MoW₂Pt₁₂ (I4/m)
functional: PET-MAD-S 1.6 (machine-learned potential)
elastic stiffness coefficient c44: 132.7 GPa
largest normal-mode wavenumber at the simulation cell's Brillouin-zone center: 179.0 1/cm
formation energy referenced to the I4/m phases of MoPt₄ and WPt₄: 0.486 meV atom⁻¹
VRH Poisson's ratio: 0.311
vL (polycrystal): 4.428 km/s
polycrystalline transverse sound velocity: 2.317 km/s

HfRuPtSi₂ (I4̄m2)
functional: PET-OMat-S (machine-learned potential)
elastic stiffness coefficient c44: 68.30 GPa
VRH Poisson's ratio: 0.314
vL (polycrystal): 5.238 km/s
polycrystalline transverse sound velocity: 2.727 km/s
Debye temperature ΘD from the average sound velocity: 363.1 K

Mg₂Rh₂Al (P4/mbm)
functional: SevenNet-l3i5 (machine-learned potential)
elastic stiffness coefficient c44: 35.27 GPa
VRH Poisson's ratio: 0.364
vL (polycrystal): 5.438 km/s
polycrystalline transverse sound velocity: 2.514 km/s
Debye temperature ΘD from the average sound velocity: 329.0 K

MnAl₅ (P6̄2m)
functional: GGA-PBEsol
elastic stiffness coefficient c44: 64.70 GPa
VRH Poisson's ratio: 0.277
vL (polycrystal): 7.412 km/s
polycrystalline transverse sound velocity: 4.115 km/s
Debye temperature ΘD from the average sound velocity: 564.6 K

CoCu₃Al₅ (I4̄m2)
functional: r²SCAN
remark: doubtful
elastic stiffness coefficient c44: 41.61 GPa
VRH Poisson's ratio: 0.333
vL (polycrystal): 5.828 km/s
polycrystalline transverse sound velocity: 2.918 km/s
Debye temperature ΘD from the average sound velocity: 392.1 K

BaCa₃Pd (P6₃/mmc)
functional: PET-MAD-S 1.6 (machine-learned potential)
elastic stiffness coefficient c44: 10.05 GPa
VRH Poisson's ratio: 0.258
vL (polycrystal): 3.225 km/s
polycrystalline transverse sound velocity: 1.841 km/s
Debye temperature ΘD from the average sound velocity: 178.4 K

MgZn6O7 (R3m)
functional: MACE-MPA-0 (machine-learned potential)
elastic stiffness coefficient c44: 36.74 GPa
VRH Poisson's ratio: 0.349

Cu2SnBr6 (R-3)
functional: rVV10
elastic stiffness coefficient c44: 5.04 GPa
VRH Poisson's ratio: 0.310

CoNi2Al4 (R-3m)
functional: MACE-MPA-0 (machine-learned potential)
elastic stiffness coefficient c44: 82.85 GPa
VRH Poisson's ratio: 0.250
vL (polycrystal): 7.208 km/s
polycrystalline transverse sound velocity: 4.162 km/s
Debye temperature ΘD from the average sound velocity: 582.6 K

IrCu (Fddd)
functional: PET-OMat-S (machine-learned potential)
elastic stiffness coefficient c44: 123.6 GPa
VRH Poisson's ratio: 0.338
vL (polycrystal): 4.652 km/s
polycrystalline transverse sound velocity: 2.300 km/s
Debye temperature ΘD from the average sound velocity: 324.5 K

VIr2Zn (P4/mmm)
functional: PET-OMAD-S (machine-learned potential)
elastic stiffness coefficient c44: 125.0 GPa
VRH Poisson's ratio: 0.327
vL (polycrystal): 4.845 km/s
polycrystalline transverse sound velocity: 2.458 km/s
Debye temperature ΘD from the average sound velocity: 344.6 K

YNiZn₄ (P6̄m2)
functional: MACE-MPA-0 (machine-learned potential)
elastic stiffness coefficient c44: 55.84 GPa
VRH Poisson's ratio: 0.261

Fe₂Co₂Pd (I4/mmm)
functional: EAM (force field)
elastic stiffness coefficient c44: 113.0 GPa
VRH Poisson's ratio: 0.355
vL (polycrystal): 5.276 km/s
polycrystalline transverse sound velocity: 2.499 km/s
Debye temperature ΘD from the average sound velocity: 365.8 K

YZn₂Ga (P6₃/mmc)
functional: PET-OMat-S (machine-learned potential)
elastic stiffness coefficient c44: 38.38 GPa
VRH Poisson's ratio: 0.333
vL (polycrystal): 4.003 km/s
polycrystalline transverse sound velocity: 2.003 km/s
Debye temperature ΘD from the average sound velocity: 250.4 K

Ag₂Al₇ (P3̄1m)
functional: EAM (force field)
elastic stiffness coefficient c44: 25.19 GPa
VRH Poisson's ratio: 0.367
vL (polycrystal): 5.409 km/s
polycrystalline transverse sound velocity: 2.477 km/s
Debye temperature ΘD from the average sound velocity: 325.4 K

Ca₃Mg₃In₂Ga (P6̄2m)
functional: PET-OMat-S (machine-learned potential)
elastic stiffness coefficient c44: 34.62 GPa
VRH Poisson's ratio: 0.282
vL (polycrystal): 4.186 km/s
polycrystalline transverse sound velocity: 2.305 km/s
Debye temperature ΘD from the average sound velocity: 256.0 K